compound & symmetry & case & method & remark & result \\
\hline
Cs₂TiSe₃ (cesium titanium selenide) & Cmcm & +2% equibiaxial strain in (010), other strain components zero & HSE06 & - & lowest optical phonon at the zone centre (negative if imaginary) 27.28 cm⁻¹ \\
PbSbO₂I & P2₁/m & - & LDA & - & volume 22.8 Å³ per atom \\
MgZr2Ti & P4/mmm & - & r2SCAN & without LO-TO splitting & highest zone-center phonon frequency 249 cm⁻¹ \\
Sc₄S (scandium sulfide) & R3̄m & - & PBEsol & - & volume 21.9 Å³ per atom \\